With r2SCAN+rVV10, we obtain for the reaction [C2H3O2]* + HfCp(NMe2)3 → NMe2* + [C2H3O2]Hf(C5H5)(NMe2)2 (HfCp(NMe2)3 = (cyclopentadienyl)tris(dimethylamido)hafnium) at a full inhibitor layer of acetic acid (bound by AcOH + OH* → C2H3O2* + H2O; 3.4 per nm²), less one molecule per cell, on a-SiO₂ with an OH site density of 4.1 sites/nm² (1.45 nm² of surface per supercell) (remark: not checked against measurements; one patch of a glass that a learned potential made; the separated products may be too high; the slab has a lower form) an overall reaction energy, separated reactants to separated products of -0.38 eV.
Calculations on thermal ALD of TaSi2 on Si-terminated TaSi2(10-12) from Ta((CH3)3CN)(N(CH3)2)3, then SiHCl3, then H2 (doses: 10 Pa for 2 s then 100 Pa for 10 s then 100 Pa for 10 s, with 5 s purges) with a mean-field microkinetic model on rev-vdW-DF2 (worse than guessing on published processes) (remark: this model missed its lab check; growth from the precursor alone may be false; the model has no sink for the precursor's carbon, so any that stays limits growth; saturation is unsure, as dense layers rebuild the surface; no growth of TaSi2, with solid TaC favoured; that may be false, as this functional puts deposition too far uphill) yield a net GPC (Si, 100 °C) of 0.00 atoms/nm² and a net GPC (Ta, 100 °C) of 0.00 atoms/nm².